{"compound": "aluminum antimonide", "system": "Cl on the Sb site (Cl_{Sb})", "method": "DD-RSH-CAM", "remark": "spin-orbit coupling matters here, and is left out", "(+2/0) CTL above the VBM [eV]": 0.72, "(+2/0) CTL below the CBM [eV]": 1.07}
{"compound": "indium gallium zinc oxide", "space_group": "R3m, rhombohedral", "system": "Pb on the Zn site (Pb_{Zn})", "method": "DD-RSH-CAM", "remark": "spin-orbit coupling matters here, and is left out; a charge may not be stable; the host's gap may be too wide", "(+2/+1) CTL above the VBM [eV]": 3.16, "(+2/+1) CTL below the CBM [eV]": 1.31, "(+1/0) CTL above the VBM [eV]": 3.34, "donor ionization energy (+1/0) [eV]": 1.13}
{"compound": "magnesium oxide", "system": "P on the Mg site (P_{Mg})", "method": "G0W0 from r²SCAN + r²SCAN relaxation energies", "remark": "an unsure finite-size correction; the host's gap may be too narrow; not converged with the cell's size; not checked against measurements", "(+3/+1) CTL above the VBM [eV]": 4.08}
{"compound": "polar orthorhombic zirconia", "system": "Ag on the Zr site (Ag_{Zr})", "method": "DD-RSH-CAM", "remark": "less sure for a partly filled d or f shell", "(+1/0) CTL above the VBM [eV]": 1.34, "donor ionization energy (+1/0) [eV]": 5.12, "(-2/-3) CTL above the VBM [eV]": 3.10, "(-2/-3) CTL below the CBM [eV]": 3.36}
{"compound": "calcium fluoride", "space_group": "Fm3̄m, cubic", "system": "interstitial Cl atom (Clᵢ)", "method": "HSE06", "remark": "a lower state may be missing; the host's gap may be too narrow; this method missed its lab check", "(+1/-1) CTL above the VBM [eV]": 2.97, "(+1/-1) CTL below the CBM [eV]": 6.48}
{"compound": "quartz (silica)", "space_group": "P3₂21, trigonal", "system": "F on the O site (F_{O}), most stable geometry for each charge state", "method": "DD-r²SCAN", "remark": "not checked against measurements", "(+1/-1) CTL above the VBM [eV]": 7.06, "pressure coefficient of the (+1/-1) charge transition level with respect to the valence band edge [meV/GPa]": 9, "pressure coefficient of EC − ε(+1/-1) [meV/GPa]": 120}
{"compound": "HfZrO4", "space_group": "Cmmm", "system": "N on O's site, on the 4g site with 1 Hf + 2 Zr neighbours at a mean 2.10 Å", "method": "DD-RSH-CAM", "remark": "an unsure finite-size correction; this method missed its lab check", "(+5/0) CTL above the VBM [eV]": 2.37, "(+5/0) CTL below the CBM [eV]": 4.08}
{"compound": "cadmoselite (cadmium selenide)", "system": "Mo on the Cd site (Mo_{Cd})", "method": "DD-RSH-CAM", "remark": "spin-orbit coupling matters here, and is left out; less sure for a partly filled d or f shell", "(+2/+1) CTL above the VBM [eV]": 0.98, "(+2/+1) CTL below the CBM [eV]": 1.13, "(+1/0) CTL above the VBM [eV]": 1.63, "donor ionization energy (+1/0) [eV]": 0.47}
{"compound": "beta-Si3N4", "space_group": "P63/m", "system": "Re on Si's site, in its lowest form at each charge", "method": "HSE06", "remark": "not checked against measurements", "(+1/0) CTL above the VBM [eV]": 2.17, "pressure coefficient of the (+1/0) charge transition level with respect to the valence band edge [meV/GPa]": 4, "pressure coefficient of EC − ε(+1/0) [meV/GPa]": 10}
{"compound": "Si2ON2", "space_group": "Cmc21", "system": "Ga on Si's site", "method": "r²SCAN with HSE06 band edges + a polaron self-interaction correction", "remark": "the host's gap may be too narrow; this method missed its lab check", "acceptor ionization energy (0/-1) [eV]": 1.42, "(0/-1) CTL below the CBM [eV]": 5.19}
{"compound": "silicon", "system": "pair made of the vacancy and substitutional Ge (V_{Si}–Ge_{Si}), most stable geometry for each charge state", "method": "HSE06", "remark": "the spin is unsure", "(+1/0) CTL above the VBM [eV]": 0.15, "pressure coefficient of the (+1/0) charge transition level with respect to the valence band edge [meV/GPa]": -80, "pressure coefficient of EC − ε(+1/0) [meV/GPa]": 62}
{"compound": "a vacancy of P beside a vacancy of P in the same plane in free-standing monolayer phosphorene", "method": "HSE06", "remark": "such values missed their lab check", "acceptor ionization energy (0/-1) [eV]": 1.84, "(0/-1) CTL below the CBM [eV]": -0.25, "ε(0/-1) vs. vacuum [eV]": -3.62}
{"compound": "ScAl7N8", "space_group": "Cm", "system": "Ru on Al's site, an ordered alloy, on the 2a site with 4 N neighbours at a mean 1.91 Å", "method": "G0W0 from r²SCAN + r²SCAN relaxation energies", "remark": "less sure for a partly filled d or f shell; the host's gap may be too narrow; not converged with the cell's size; not checked against measurements", "(+2/+1) CTL above the VBM [eV]": 1.50, "(+1/0) CTL above the VBM [eV]": 2.93}
{"compound": "4H-silicon carbide", "system": "interstitial Ag atom (Agᵢ)", "method": "DD-RSH-CAM + a hydrogenic model with r²SCAN's band mass", "remark": "a lower state may be missing; less sure for a partly filled d or f shell; this method missed its lab check", "(+1/0) CTL above the VBM [eV]": 3.29, "donor ionization energy (+1/0) [eV]": 0.05}
{"compound": "Ge4Se3S", "space_group": "P-1", "system": "interstitial C, an ordered alloy", "method": "HSE06", "remark": "a lower state may be missing; a charge may not be stable; this method missed its lab check", "(+2/0) CTL above the VBM [eV]": 0.28, "(+2/0) CTL below the CBM [eV]": 1.19}
{"compound": "Ru_i in amorphous TiO₂", "system": "cell average, taking the minimum-energy configuration from each cell", "method": "DD-PBE0 on r²SCAN geometries", "remark": "not checked against measurements; a learned potential made the glass; a charge between them is left out, as it didn't stay on the guest", "(+2/0) CTL above the VBM [eV]": 3.37}
{"compound": "CdI2-type hafnium disulfide", "system": "interstitial Al atom (Alᵢ)", "method": "r²SCAN+rVV10 with HSE06 band edges + a hydrogenic model with r²SCAN's band mass", "remark": "a lower state may be missing", "(+3/+2) CTL above the VBM [eV]": 1.63, "(+3/+2) CTL below the CBM [eV]": 0.22, "(+2/+1) CTL above the VBM [eV]": 1.76, "(+2/+1) CTL below the CBM [eV]": 0.10, "(+1/0) CTL above the VBM [eV]": 1.83, "donor ionization energy (+1/0) [eV]": 0.02}
{"compound": "an adatom of S on free-standing monolayer GaS", "method": "r²SCAN+rVV10 with spin–orbit coupling", "remark": "such values missed their lab check", "(+2/+1) CTL above the VBM [eV]": -0.73, "(+2/+1) CTL below the CBM [eV]": 3.53, "ε(+2/+1) vs. vacuum [eV]": -7.22}
{"compound": "Rh on Mo's site in free-standing monolayer 2H-MoS2", "method": "r²SCAN+rVV10 with spin–orbit coupling", "remark": "such values missed their lab check", "acceptor ionization energy (0/-1) [eV]": 1.35, "(0/-1) CTL below the CBM [eV]": 0.38, "ε(0/-1) vs. vacuum [eV]": -4.77}
{"compound": "zinc-blende GeSi", "space_group": "F-43m", "system": "Sb on Si's site", "method": "r²SCAN with HSE06 band edges + a hydrogenic model with r²SCAN's band mass", "remark": "this method missed its lab check", "(+1/0) CTL above the VBM [eV]": 1.07, "donor ionization energy (+1/0) [eV]": 0.02}
{"compound": "zinc-blende CdS", "space_group": "F-43m", "system": "C on S's site", "method": "DD-RSH-CAM", "remark": "a charge may not be stable", "(-1/-2) CTL above the VBM [eV]": 2.50, "(-1/-2) CTL below the CBM [eV]": 0.18}
{"compound": "Sn_O in free-standing monolayer SnO", "method": "r²SCAN+rVV10", "remark": "the same atoms are lower as another defect; an unsure charge correction; such values missed their lab check", "(+2/+1) CTL above the VBM [eV]": -0.04, "(+2/+1) CTL below the CBM [eV]": 3.46, "ε(+2/+1) vs. vacuum [eV]": -5.89}
{"compound": "InAl7N8", "space_group": "Cm", "system": "Ru on In's site, an ordered alloy", "method": "DD-RSH-CAM", "remark": "less sure for a partly filled d or f shell", "acceptor ionization energy (0/-1) [eV]": 3.58, "(0/-1) CTL below the CBM [eV]": 1.65, "(-1/-2) CTL above the VBM [eV]": 4.91, "(-1/-2) CTL below the CBM [eV]": 0.32}
{"compound": "O_i in a-In-Ga-O (In:Ga = 1:2)", "system": "at a site where it rests at charge 0 as a peroxide ion, with O bonded to Ga at 1.82 Å, and O bonded to Ga at 1.81 Å, Ga at 2.22 Å", "method": "HSE06 (relaxed in HSE06)", "remark": "a learned potential made the glass; not checked against measurements, and a related check on crystals missed; one site in one model; includes a lasting rearrangement of the glass", "(0/-2) CTL above the VBM [eV]": 1.40}
{"compound": "rhombohedral aluminum fluoride", "system": "Cl on the F site (Cl_{F})", "method": "DD-RSH-CAM", "remark": "the host's gap may be too wide", "(+1/0) CTL above the VBM [eV]": 5.34, "donor ionization energy (+1/0) [eV]": 10.18}
{"compound": "C-type scandium oxide", "system": "interstitial B atom (Bᵢ)", "method": "G0W0 from r²SCAN + r²SCAN relaxation energies", "remark": "a lower state may be missing; a charge may not be stable; the host's gap may be too narrow; not converged with the cell's size; not checked against measurements", "(+1/0) CTL above the VBM [eV]": 4.94, "acceptor ionization energy (0/-1) [eV]": 4.96}
{"compound": "Os on Mo's site in free-standing monolayer 2H-MoTe2", "method": "r²SCAN+rVV10", "remark": "such values missed their lab check", "acceptor ionization energy (0/-1) [eV]": 1.13, "(0/-1) CTL below the CBM [eV]": 0.04, "ε(0/-1) vs. vacuum [eV]": -3.94}
{"compound": "rutile germanium dioxide", "space_group": "P4₂/mnm, tetragonal", "system": "interstitial P atom (Pᵢ)", "method": "r²SCAN with HSE06 band edges", "remark": "a lower state may be missing; an unsure finite-size correction; the host's gap may be too narrow", "(+5/+3) CTL above the VBM [eV]": 1.98, "(+5/+3) CTL below the CBM [eV]": 1.78}
{"compound": "FeSi-type ruthenium monosilicide", "system": "Se on the Si site (Se_{Si})", "method": "r²SCAN with HSE06 band edges + a hydrogenic model with r²SCAN's band mass", "remark": "an unsure finite-size correction; spin-orbit coupling matters here, and is left out; a level near a band edge may be too shallow; this method missed its lab check", "(+2/+1) CTL above the VBM [eV]": 0.70, "(+2/+1) CTL below the CBM [eV]": 0.05, "(+1/0) CTL above the VBM [eV]": 0.73, "donor ionization energy (+1/0) [eV]": 0.01}
{"compound": "a vacancy of Se in free-standing monolayer WSe2 (2H) under 2% biaxial compression", "method": "rev-vdW-DF2", "remark": "such values missed their lab check", "acceptor ionization energy (0/-1) [eV]": 1.53, "(0/-1) CTL below the CBM [eV]": 0.02, "ε(0/-1) vs. vacuum [eV]": -3.71}
{"compound": "gallium nitride", "system": "Ir on the Ga site (Ir_{Ga}), total spin moment of 1 μB in the +1 charge state and 2 μB in the 0 charge state", "method": "r2SCAN", "remark": "this method missed its lab check", "(+1/0) CTL above the VBM [eV]": 1.48, "donor ionization energy (+1/0) [eV]": 0.88}
{"compound": "Mo on Si's site in free-standing monolayer MoSi2N4", "method": "HSE06", "remark": "a charge is only barely stable; such values missed their lab check", "acceptor ionization energy (0/-1) [eV]": 2.27, "(0/-1) CTL below the CBM [eV]": 0.01, "ε(0/-1) vs. vacuum [eV]": -3.52}